Crystal	Space group	Case	Functional	Remark	Lowest plasmon energy for the most conductive or the average polarisation [eV]
Y2AlGe2	P4/mbm	-	r2SCAN, for the best-conducting or the mean polarisation	-	15.61
Li7Pt4Bi4	P-43m	-	r2SCAN+rVV10, for the best-conducting or the mean polarisation	above a zero of ε1 at 2.27 eV that is too damped to count	13.86
Nb2CuC MAX phase	-	wavelength: 800, thickness: 10	PBEsol, for the best-conducting or the mean polarisation	above a zero of ε1 at 1.43 eV that is too damped to count	17.45
Mg6RhAl2	P-62m	-	r2SCAN, for the best-conducting or the mean polarisation	-	12.32
Sc2In6SnC	R-3m	-	r2SCAN, for the best-conducting or the mean polarisation	-	12.12
NaHg	Cmcm	-	r2SCAN, for the best-conducting or the mean polarisation	-	2.49
Ti2O2N	P-3m1	-	r2SCAN+rVV10, for the best-conducting or the mean polarisation	-	12.61
Hf2Al3	Fdd2	-	r2SCAN, for the best-conducting or the mean polarisation	-	17.15